{"compound": "TaNb5N6", "space_group": "No. 174", "method": "DFT (LDA)", "calculated band gap [eV]": 0.0}
{"compound": "HfTi2N3", "space_group": "No. 164", "system": "-0.5% strain applied along the [0001] axis", "method": "PET-OMat-S (machine-learned potential)", "strain energy [meV per atom]": 0.248, "uniaxial tensile stress (negative in compression) [GPa]": -1.575}
{"compound": "Sn3PtSe8", "space_group": "No. 164", "system": "+1.6% (0001) biaxial strain, out-of-plane dimension fixed", "method": "r2SCAN+rVV10", "strain energy [meV per atom]": 6.056, "average in-plane stress (tensile positive) [GPa]": 2.394}
{"compound": "CsKSe", "space_group": "F-43m", "method": "HSE06@PBE", "calculated E_g^dir [eV]": 3.216}
{"compound": "SnZnO2", "space_group": "P4mm", "method": "revPBE+D3(BJ)", "remark": "doubtful", "CBM effective mass [m0]": 0.32}
{"compound": "PZT 50/50 (Pb2ZrTiO6)", "space_group": "No. 99", "method": "mBJ", "calculated band gap [eV]": 2.4}
{"compound": "InAl2As3", "space_group": "P3m1", "system": "on the lattice of InAl2Sb3", "method": "DFT-HSE06", "calculated band gap [eV]": 0.0}
{"compound": "h-BN", "space_group": "P63/mmc", "system": "+1% uniaxial strain along [11-20]", "measured": "unstrained BN (h-BN, P63/mmc): band gap = 6.1 eV", "method": "HSE06@PBE", "calculated band gap [eV]": 4.8}
{"compound": "Co3Au3Sn2", "space_group": "No. 38", "system": "-3% strain applied along the [100] axis", "method": "MACE-MPA-0 (machine-learned potential)", "strain energy [meV per atom]": 2.183, "uniaxial tensile stress (negative in compression) [GPa]": -1.502}
{"compound": "IrCu2", "space_group": "P-3m1", "method": "PET-OMat-S (machine-learned potential)", "average volume per atom [A^3/atom]": 13}
{"compound": "Zn3CS", "space_group": "No. 47", "method": "DFT (LDA)", "electronic DOS in a window of about ±0.2 eV centered on the Fermi energy [states/eV per atom]": 0.072}
{"compound": "WPtS4", "space_group": "No. 187", "system": "(0001) in-plane biaxial strain of +1%", "method": "GFN1-xTB (tight binding)", "average volume per atom [A^3/atom]": 17}
{"compound": "Mg2InVO6", "space_group": "Cc", "method": "DFT-PBE", "remark": "doubtful", "CBM effective mass [m0]": 5.04}
{"compound": "wurtzite boron antimonide", "method": "DFT-PBEsol", "heat of formation [eV per atom]": 0.3}
{"compound": "Ta2WRu", "space_group": "P4/mmm", "method": "DFT-r2SCAN", "electronic DOS in a window of about ±0.2 eV centered on the Fermi energy [states/eV per atom]": 0.353}
{"compound": "Cs2Tl2Br3Cl3", "space_group": "Fmm2", "system": "+1.6% uniaxial strain along [010]", "method": "DFT-r2SCAN", "maximum distance from Cl to its first-shell neighbors [Å]": 2.973, "average Poisson strain [%]": -0.271}